Ba4AgIn [P4/mmm], Cu incorporated on the Ag sublattice, site fraction 1/4 by r2SCAN+SOC (remark: doubtful: it includes the strain energy of another functional's geometry) => ΔE_sub 0.69 eV
chalcopyrite CuBSe2, Sn incorporated on the Cu sublattice, site fraction 1/8 by AM05 (remark: doubtful: it includes the strain energy of another functional's geometry) => ΔE_sub 3.08 eV
CsPbCl2Br [Cmmm], Tl substituting for Pb, 1 in 6 by PBEsol+D3(BJ) (remark: doubtful: it includes the strain energy of another functional's geometry) => ΔE_sub 1.12 eV
Ag2CdSnTe4 [I-42m], I substituting for Te, 1 in 16 by PET-OMat-S (machine-learned potential) => ΔE_sub -0.06 eV